DFT results

Q: What does HSE12 give for Eu2CN2Cl2(100) surface in C2/m (9.4 Å slab)?
A: The ionization energy is 3.46 eV.

Task: estimate the MS1 result for Co substituting for Ni in NiP2 in Pnnm (1 in 8) (remark: doubtful: it includes the strain energy of another functional's geometry).
Answer: substitutional energy -0.59 eV